Formula; Symmetry; Case; Theory; Remark; Surface formation energy [J/m^2]; expt.
(103)-oriented tetragonal KBeBAs₂ surface; I-4m2; -; r2SCAN+rVV10; -; 0.31; -
ZnSnAs2; P-42c; (211) surface; r2SCAN+rVV10; -; 0.83; -
(001)-oriented tetragonal LuHfPt₂Sn₂ surface; I-42d; -; r2SCAN meta-GGA; -; 1.57; -
(010)-oriented monoclinic Ca₃As₂O₆ surface; P2₁/c; -; r2SCAN meta-GGA; -; 0.41; -
(211)-oriented cubic HfNi₃ surface; Pm-3m; NM calculation; r2SCAN meta-GGA; -; 2.50; -
(001)-oriented monoclinic TaNbSi₄P₈ surface; Pm; -; r2SCAN+D4; -; 0.14; -
(101)-oriented orthorhombic CuPtO₂ surface; Pmna; -; r2SCAN+rVV10; -; 1.80; -
(100)-oriented triclinic TlCu₃In₆SiTe₁₃ surface; P1; -; r2SCAN+rVV10; may be polar; 0.46; -
(111)-oriented cubic titanium trialuminide surface; -; -; GGA-PBEsol; -; 1.12; -
(0001)-oriented rhombohedral lead hafnium oxide surface; R-3; -; r2SCAN meta-GGA; -; 0.04; -
(10-10)-oriented trigonal Cs₄PrDy₂BiSeS₇ surface; P3m1; -; r2SCAN meta-GGA; -; 0.41; -
(102)-oriented tetragonal NbW₂ surface; I4/mmm; -; r2SCAN meta-GGA; -; 3.45; -
Sr2NbO4; I4/mmm; (101) surface; r2SCAN+rVV10; -; 1.04; -
(211)-oriented germanium surface; -; -; r2SCAN meta-GGA; -; 1.25; Ge (Fd-3m): surface energy = 1.06 J/m² ({111} implied)
NF3; Pnma; (101) surface; r2SCAN+rVV10; -; 0.08; -
(100)-oriented tetragonal CoNiSi₄ surface; P4/mmm; NM calculation; r2SCAN meta-GGA; -; 1.75; -
(0001)-oriented rhombohedral ZnAs₂Cl₂ surface; R-3m; -; r2SCAN+rVV10; -; 0.11; -
(10-1)-oriented monoclinic Cs₄RbSiBiAs₂ surface; P2₁/m; -; r2SCAN meta-GGA; -; 0.14; -
(01-12)-oriented trigonal LaAgHf₂N₄ surface; P-3m1; -; r2SCAN meta-GGA; -; 1.00; -
(010)-oriented orthorhombic GeNBr surface; Pca2₁; -; r2SCAN meta-GGA; -; 0.04; -
K2CuZnSb2; P-6m2; (11-23) surface; r2SCAN+rVV10; -; 0.51; -
(100)-oriented tetragonal AgHgCdInS₄ surface; I-4; -; r2SCAN+rVV10; -; 0.76; -
(112)-oriented tetragonal PbLa₂S₄ surface; I-42d; -; r2SCAN+rVV10; -; 0.75; -
(101)-oriented tetragonal BeSiAs₂ surface; P-42c; -; r2SCAN meta-GGA; -; 1.17; -
CsGe2Br5; P1; (101) surface; r2SCAN meta-GGA; -; 0.09; -
(10-11)-oriented rhombohedral Ba₂PbSbO₆ surface; R-3; -; r2SCAN meta-GGA; -; 0.50; -
(311)-oriented sulvanite-type copper tantalum telluride surface; -; -; r2SCAN+rVV10; may be polar; 0.72; -
triclinic (BF₃)(CF₄)₂(ClO₂F); P1; (01-1) slab; r2SCAN+rVV10; -; 0.08; -
(100)-oriented tetragonal CdZnSi₂As₄ surface; I-4; -; r2SCAN meta-GGA; -; 0.77; -
ZrTe2; R-3m; (0001) surface; r2SCAN+D4; -; 0.11; -
(311)-oriented cubic Y₆Al₂N surface; Fm-3m; -; r2SCAN meta-GGA; -; 1.25; -
(10-17)-oriented rhombohedral Mg₄Nb₂WO₁₂ surface; R-3; -; r2SCAN meta-GGA; -; 1.02; -